{"compound": "4H-SiC", "space_group": "P63mc", "system": "N on C's site next to interstitial F, 4H polytype, charge +1, spin 1/2, on the quasi-cubic site of C, about Cs symmetry, nucleus: C with 4 Si at 1.87 to 1.89 Å, 4.31 Å from the atom with the most spin", "method": "DD-PBE0 on HSE06 geometries", "remark": "this charge is never the stable one", "carbon-13 contact hyperfine coupling [MHz]": 4.07, "¹³C anisotropic hyperfine parameter b (A∥ = a + 2b) [MHz]": 0.45, "net unpaired spin inside the atomic Voronoi polyhedron [electrons]": 0.003}